Calculated properties

tetragonal CrCoCuIn in P4/mmm (m/n superlattice, m = 2, n = 2) was studied in PBEsol, where its density equals 8.881 g/cm³, its mean distance to the nearest neighbour equals 2.568 Å, its lattice constant a equals 4.214 Å, its lattice constant c equals 12.18 Å, its mean distance from Co to its 8 nearest neighbours equals 2.558 Å and its mean distance from Cu to its 8 nearest neighbours equals 2.643 Å.
Within r²SCAN, tetragonal Sb in I4_1/amd is found to have a density of 6.938 g/cm³, a mean distance to the nearest neighbour of 3.115 Å and a mean distance from Sb to its 6 nearest neighbours of 3.149 Å. Measurements on Sb (antimony, A7 (arsenic type), R-3m) find a density of 6.7 g/cm³.
Within r²SCAN, monoclinic Re2AlGaSi2 in P2_1/m (m/n superlattice, m = 2, n = 2) is found to have a density of 10.73 g/cm³, a mean distance to the nearest neighbour of 2.565 Å, a lattice constant a of 6.364 Å, a lattice constant b of 3.182 Å, a lattice constant c of 8.030 Å and a β of the conventional cell of 90.10 °.
Co2Ni in Pnma was studied in PBEsol, where its density equals 9.433 g/cm³, its mean distance to the nearest neighbour equals 2.427 Å, its lattice constant a equals 4.883 Å, its lattice constant b equals 3.468 Å, its lattice constant c equals 7.343 Å and its mean distance from Ni to its 12 nearest neighbours equals 2.450 Å.
Within r²SCAN, BaSrNi2Sn2 in P21/m (2 + 2 superlattice) is found to have a density of 6.053 g/cm³, a mean distance to the nearest neighbour of 2.665 Å, a lattice constant a of 5.847 Å, a lattice constant b of 4.436 Å, a lattice constant c of 12.50 Å and a β of the conventional cell of 101.1 °.
Within r²SCAN, Zr8Cu2AsP in P4/m (2 + 2 superlattice) is found to have a density of 6.936 g/cm³, a mean distance to the nearest neighbour of 2.757 Å, a lattice constant a of 6.522 Å, a lattice constant c of 10.84 Å, a mean distance from P to its 10 nearest neighbours of 2.765 Å and a mean distance from As to its 10 nearest neighbours of 2.810 Å.
rhombohedral ZnHgAs2P2 in R3m (m/n superlattice, m = 1, n = 1) was studied in PBEsol, where its density equals 6.895 g/cm³, its mean distance to the nearest neighbour equals 2.550 Å, its lattice constant a equals 3.470 Å, its lattice constant c equals 33.11 Å, its mean distance from Hg to its 12 nearest neighbours equals 3.259 Å and its mean distance from Zn to its 12 nearest neighbours equals 3.086 Å.
Within HSE06, cristobalite-type GeO2 in P4_12_12 is found to have a density of 3.705 g/cm³, a mean distance to the nearest neighbour of 1.735 Å, a lattice constant a of 5.094 Å, a lattice constant c of 7.226 Å and a mean distance from Ge to its 4 nearest neighbours of 1.737 Å. In experiments on GeO2 (P41212), a = 4.99, c = 7.06 Å (α-cristobalite type). In experiments on GeO2 (phase not stated), the density is 4.25 g/cm³.